Computed values

[PET-MAD-S 1.6 (machine-learned potential)] tetragonal Ba1 F4 Pb1 (space group P4/mmm, #123): shear modulus (Hill average) = 25.36 GPa, Young's modulus (Hill average) = 67.72 GPa, Poisson's ratio (Hill average) = 0.335, longitudinal speed of sound in a polycrystal = 4.042 km/s, transverse speed of sound in a polycrystal = 2.013 km/s, elastic Debye temperature = 253.8 K
[MACE-MPA-0 (machine-learned potential)] rhombohedral La1 O6 Sr2 Ta1 (space group R3̄, #148): shear modulus (Hill average) = 51.82 GPa, Young's modulus (Hill average) = 135.7 GPa, elastic constant C11 = 211.3 GPa, elastic constant C12 = 98.99 GPa, elastic constant C13 = 67.04 GPa, elastic constant C33 = 185.3 GPa
[DFT-r2SCAN] tetragonal palladium monoxide: shear modulus (Hill average) = 36.55 GPa, Young's modulus (Hill average) = 102.8 GPa, elastic constant C11 = 247.8 GPa, elastic constant C12 = 99.27 GPa, elastic constant C13 = 163.3 GPa, elastic constant C33 = 353.2 GPa
[PET-MAD-S 1.6+D3(BJ) (machine-learned potential)] Be3HgS3Se (space group R3m): shear modulus (Hill average) = 39.88 GPa, Young's modulus (Hill average) = 102.5 GPa, elastic constant C11 = 124.4 GPa, elastic constant C12 = 46.42 GPa, elastic constant C13 = 49.78 GPa, elastic constant C33 = 189.4 GPa
[DFT-PBEsol] rhombohedral lanthanum(III) oxide (La₂O₃) (space group R3̄c, #167): shear modulus (Hill average) = 41.58 GPa, Young's modulus (Hill average) = 110.4 GPa, elastic constant C11 = 215.4 GPa, elastic constant C12 = 124.1 GPa, elastic constant C13 = 69.89 GPa
[DFT-PBEsol] rhombohedral ordered In₀.₅Ga₀.₅AlO₃ (space group R3m, #160): shear modulus (Hill average) = 81.96 GPa, Young's modulus (Hill average) = 216.7 GPa, elastic constant C11 = 309.1 GPa, elastic constant C12 = 197.5 GPa, elastic constant C13 = 119.3 GPa
[DFT-PBEsol] monoclinic ordered AgInTe₁.₅Se₀.₅ (space group C2, #5): shear modulus (Hill average) = 14.38 GPa, Young's modulus (Hill average) = 39.10 GPa, highest zone-centre vibration of the computed cell = 188.7 cm⁻¹, energy of mixing from AgInTe2 and AgInSe2 in the I-42d structure = 5.835 meV/atom, Poisson's ratio (Hill average) = 0.360, longitudinal speed of sound in a polycrystal = 3.313 km/s
[PET-MAD-S 1.6 (machine-learned potential)] rhombohedral ordered GaP₀.₄As₀.₂Sb₀.₄ (space group R3m, #160): shear modulus (Hill average) = 38.36 GPa, Young's modulus (Hill average) = 95.29 GPa, elastic constant C11 = 115.4 GPa, elastic constant C12 = 34.81 GPa, elastic constant C13 = 29.97 GPa, elastic constant C33 = 134.4 GPa
[MACE-MPA-0 (machine-learned potential)] monoclinic Ag2 O4 Rb2 Th1 (space group C2/m, #12): shear modulus (Hill average) = 20.99 GPa, Young's modulus (Hill average) = 54.87 GPa, highest zone-centre vibration of the computed cell = 577.7 cm⁻¹, Poisson's ratio (Hill average) = 0.307, longitudinal speed of sound in a polycrystal = 3.492 km/s, transverse speed of sound in a polycrystal = 1.843 km/s
[DFT-HSE06] VRh (space group Pm-3m) (remark: doubtful: the cell is unstable against strain in DFT): shear modulus (Hill average) = 84.93 GPa, Young's modulus (Hill average) = 221.2 GPa, elastic constant C11 = 300.2 GPa, elastic constant C12 = 129.7 GPa, elastic constant C44 = 84.72 GPa, Poisson's ratio (Hill average) = 0.302
[MACE-MPA-0 (machine-learned potential)] InGaSe2 (space group C2/c): shear modulus (Hill average) = 9.63 GPa, Young's modulus (Hill average) = 24.38 GPa, Poisson's ratio (Hill average) = 0.266, longitudinal speed of sound in a polycrystal = 2.451 km/s, transverse speed of sound in a polycrystal = 1.384 km/s, elastic Debye temperature = 150.4 K
[PET-MAD-S 1.6 (machine-learned potential)] cubic K2 O6 Sn1 W1 (space group Fm3̄m, #225): shear modulus (Hill average) = 111.0 GPa, Young's modulus (Hill average) = 274.2 GPa, elastic constant C11 = 357.6 GPa, elastic constant C12 = 79.82 GPa, elastic constant C44 = 95.54 GPa, Poisson's ratio (Hill average) = 0.235